Simulation summary

With r2SCAN, we obtain for an O-O dimer formed by self-trapped holes (peroxide, defect charge +2) in an amorphous oxide with cation ratio In:Ga:Zn = 2:1:2 (on atoms within a few Å of an O site at the top of the valence band, originally bonded to Zn at 1.91 Å, Zn at 1.95 Å, In at 2.04 Å, Zn at 2.22 Å, Fermi level at the conduction band minimum, against the perfect film) (remark: a learned potential made the glass; not checked against measurements, and a related check on crystals missed; one site in one model; the holes would rather be in the valence band) an E<sub>form</sub>, charge state +2 of 3.05 eV.
Calculations on adsorbed cyclo[C(CH<sub>2</sub>CH<sub>3</sub>)(SiI)CHCHCHCH] on the Si-terminated NiSi<sub>2</sub>(111) surface with r2SCAN+rVV10//rev-vdW-DF2 (remark: the same calculation in rev-vdW-DF2 missed its lab check) yield an energy of formation from CH<sub>4</sub>(g), SiH<sub>4</sub>(g), HI(g) and H<sub>2</sub>(g) of 5.71 eV.
Calculations on SiI<sub>2</sub>N(C(CH<sub>3</sub>)(NCH(CH<sub>3</sub>)<sub>2</sub>))(CH(CH<sub>3</sub>)<sub>2</sub>) on Si-terminated CoSi<sub>2</sub>(111) with r2SCAN+rVV10//rev-vdW-DF2 (remark: the same calculation in rev-vdW-DF2 missed its lab check) yield a formation energy relative to CH<sub>4</sub>(g), NH<sub>3</sub>(g), SiH<sub>4</sub>(g), HI(g) and H<sub>2</sub>(g) of 3.51 eV.
With r2SCAN, we obtain for an interstitial N<sub>2</sub> in amorphous InGaZnO_x (In:Ga:Zn = 2:3:1) (void-adjacent sites (mean), Fermi energy at the CB minimum, w.r.t. N<sub>2</sub> gas) (remark: a learned potential made the glass; not checked against measurements; without dispersion) an E<sub>form</sub>, charge state 0 of 0.92 eV.
Calculations on Ta(HCl)(NH<sub>2</sub>)Cl<sub>3</sub> on N-terminated ε-TaN(10-11) with r2SCAN+rVV10//rev-vdW-DF2 (remark: the same calculation in rev-vdW-DF2 missed its lab check) yield an energy of formation from Ta(s), HCl(g), NH<sub>3</sub>(g) and H<sub>2</sub>(g) of -7.84 eV.
With RPBE//rev-vdW-DF2, we obtain for CH<sub>3</sub>CH(CH<sub>3</sub>)NC(CH<sub>3</sub>)NC(CH<sub>3</sub>)<sub>2</sub>O adsorbed on the Cu (111) facet (remark: the same calculation in rev-vdW-DF2 missed its lab check) an energy of formation from CH<sub>4</sub>(g), NH<sub>3</sub>(g), H<sub>2</sub>O(g) and H<sub>2</sub>(g) of 10.58 eV.
With rev-vdW-DF2, we obtain for atomic O adsorbed on Ir(111) precovered with 1.9 acac per nm² (1.61 nm² cell, acac: acetylacetonate) (remark: this method missed its lab check on clean surfaces) a reaction energy of formation from gaseous H<sub>2</sub>O and gaseous H<sub>2</sub> of 0.43 eV.
With rev-vdW-DF2, we obtain for surface-bound NbBr<sub>2</sub> on silicon-terminated NbSi<sub>2</sub>(10-12) (remark: this method missed its lab check; the surface itself rearranges) an E<sub>f</sub> [reference phases: Nb(s), HBr(g), H<sub>2</sub>(g)] of -3.57 eV.
Calculations on Ni(acac) adsorbed on Al/Ni-terminated NiAl(110) (acac: acetylacetonate) with rev-vdW-DF2 (remark: this method missed its lab check) yield an energy of formation from Ni(s), CH<sub>4</sub>(g), H<sub>2</sub>O(g) and H<sub>2</sub>(g) of 4.71 eV.
With r2SCAN, we obtain for nitrogen vacancy near the Si<sub>3</sub>N<sub>4</sub>/Si(001) interface (0.5 Å into the Si from interface 2, at a site bonded to 3 Si, Fermi level at the VBM of Si, against N2 molecules) (remark: one site in one model; probably a metastable form; not checked against measurements) an E<sub>form</sub>(q = 0) of 3.87 eV.
With HSE06 (relaxed in HSE06), we obtain for O-site F in amorphous In-Zn mixed oxide ([In]:[Zn] = 1:2) (at an O site originally bonded to Zn at 2.02 Å, In at 2.09 Å, In at 2.13 Å, Zn at 2.22 Å, Fermi level at the conduction band minimum, against ½F2 and ½O2) (remark: a learned potential made the glass; not checked against measurements; one site in one model; may include the glass's own relaxation; the ion has left its site, so it's more like an interstitial near a neutral vacancy) an E<sub>form</sub>, charge state -1 of -0.32 eV.
Calculations on F_i in a-InGaZnO<sub>4</sub> (fluoride site at q = -1, bond lengths F–Zn 2.02 and 2.06 Å, F–In 2.31 Å, E<sub>F</sub> at the CBM, relative to ½F<sub>2</sub>) with HSE06 (relaxed in HSE06) (remark: a learned potential made the glass; not checked against measurements; one site in one model) yield an E<sub>form</sub>, charge state -1 of -3.05 eV.
With HISS, we obtain for interstitial O near the interface of amorphous HfO2 on amorphous SiO2 (1.8 Å into the amorphous HfO2 from interface 2, bonded to 4 Hf at charge +2, bonded to 2 Hf + 1 Si at charge -2, Fermi level at the VBM of amorphous HfO2, against O2 molecules) (remark: one site in one model; includes a wider rearrangement of the stack; the defect moves or rebonds away from this site; not converged with the cell's size; not checked against measurements) an E<sub>form</sub>(q = +2) of -2.87 eV, an E<sub>form</sub>(q = +1) of -0.67 eV, an E<sub>form</sub>(q = 0) of 0.67 eV and an E<sub>form</sub>(q = -1) of 3.49 eV.
Calculations on Pt(cyclo[CH2CH2CHCHCH2CHCHCH]) adsorbed on Si-terminated PtSi(011) (axes b < a < c) with r2SCAN+rVV10//rev-vdW-DF2 (remark: the same calculation in rev-vdW-DF2 missed its lab check) yield an E<sub>f</sub> [reference phases: Pt(s), CH<sub>4</sub>(g), H<sub>2</sub>(g)] of 6.85 eV.
With r2SCAN+rVV10//rev-vdW-DF2, we obtain for EtCp adsorbed on Mo(110) (remark: the same calculation in rev-vdW-DF2 missed its lab check) a reaction energy of formation from gaseous CH<sub>4</sub> and gaseous H<sub>2</sub> of 5.20 eV.
With DD-PBE0, we obtain for F on O's site in amorphous In-Ga-Zn oxide (In:Ga:Zn = 2:2:1) (at an O site originally bonded to In at 2.12 Å, Zn at 2.13 Å, In at 2.19 Å, In at 2.25 Å, Fermi level at the conduction band minimum, against ½F2 and ½O2) (remark: a learned potential made the glass; not checked against measurements; one site in one model) an E<sub>form</sub>, charge state +1 of -1.10 eV.